Task: estimate the PBEsol+D3(BJ) result for a Vac(In)^× center (site 4 of 5) in orthorhombic In5GaAs4Sb2 (Pmm2) (pure-element reservoirs, 24-atom supercell) (remark: doubtful: it includes the strain energy of another functional's geometry).
Answer: formation energy 2.55 eV

Q: What does LDA give for an Al(As)^× center (site 4 of 4) in triclinic Ga3Al2PAs4 (P1) (pure-element reservoirs, 30-atom supercell) (remark: doubtful: it includes the strain energy of another functional's geometry)?
A: The formation energy is 2.42 eV.

Q: What does LDA give for a neutral Cl vacancy (5-fold site) in FrCuCl3 (C2/c) (30-atom cell, from the pure elements) (remark: doubtful: it includes the strain energy of another functional's geometry)?
A: The formation energy is 0.97 eV.

Task: estimate the r2SCAN result for a Zn(Ga)^× center (4-fold site) in monoclinic Sr2ZnGa2 (C2/m) (pure-element reservoirs, 30-atom supercell).
Answer: formation energy 0.47 eV

Q: What does HSE06 give for a neutral P vacancy (next to 3 Hf and 6 Os) in HfOsP (P31m) (27-atom cell, from the pure elements) (remark: doubtful: it includes the strain energy of another functional's geometry)?
A: The formation energy is 1.13 eV.

Task: estimate the HSE06 result for a Vac(Ta)^× center in trigonal Ti3TaSn2 (P-3m1) (pure-element reservoirs, 54-atom supercell) (remark: doubtful: it includes the strain energy of another functional's geometry).
Answer: formation energy 1.73 eV

Task: estimate the r2SCAN result for a P(i)^× center in monoclinic InAl2N2P (Cm) (pure-element reservoirs, 36-atom supercell).
Answer: formation energy 3.77 eV

Q: What does mBEEF give for a Ca(i)^× center in tetragonal CaLa6Te8 (I4/mmm) (pure-element reservoirs, 30-atom supercell) (remark: doubtful: it includes the strain energy of another functional's geometry)?
A: The formation energy is -1.12 eV.

Q: What does PBEsol give for a Vac(Pt)^× center (12-fold site) in tetragonal Pt5SnSb (P4/mmm) (pure-element reservoirs, 28-atom supercell)?
A: The formation energy is 0.11 eV.

Q: What does HSE06 give for a Vac(Pd)^× center in triclinic Mg5Pd4In4 (P-1) (pure-element reservoirs, 26-atom supercell) (remark: doubtful: it includes the strain energy of another functional's geometry)?
A: The formation energy is 1.78 eV.

Q: What does rMS-RPBEl give for a neutral N vacancy (site 2 of 2) in Ti8CN4 (R-3m) (26-atom cell, from the pure elements) (remark: doubtful: it includes the strain energy of another functional's geometry)?
A: The formation energy is 3.95 eV.

Q: What does PBEsol give for a neutral Rh vacancy (10-fold site) in Rh5Sn7 (I4mm) (36-atom cell, Sn-rich)?
A: The formation energy is 0.38 eV.